Simulation summary

Crystal; Space group; System; expt.; Theory; Remark; Result
monoclinic HZO; P2₁/c; (0 0 1) surface plane, 10.7 Å thick film; -; HSE06@PBE; -; computed band gap 5.42 eV
triclinic Pb₂SeTe; P1̄; substitutional Sb impurity at the Se site, substituted fraction x = 1/8; -; GGA-PBEsol; doubtful; substitution energy 1.59 eV
TaNbAsP; Imm2; Si substituting for As, 1 in 9; -; GGA-PBE; doubtful: it includes the strain energy of another functional's geometry; substitution energy 0.70 eV
germanium phosphide; -; isolated sheet; -; PBEsol+D3; -; electron affinity 3.92 eV
InAs; Pa-3; (001) surface, 3.7 Å film; InAs (F-43m): electron affinity 4.88 eV; GGA-PBEsol; -; electron affinity 3.68 eV
NiAs-type TiAs; P63/mmc; (11-20) surface, 9.0 Å film; -; GGA-PBEsol; -; "mean distance to the nearest neighbour 2.511 Å; distance between the film's outermost nuclei 7.468 Å; shortest distance between two atoms 2.463 Å"
rhombohedral LaCo₂Ge; R3̄m; -; -; DFT-LDA; without LO-TO splitting; highest zone-center phonon frequency 288 cm⁻¹
cubic Cs₂PdF₆; Fm3̄m; (1 1 0) surface plane, 9.5 Å thick film; -; GGA-PBE; -; computed smallest direct gap 2.021 eV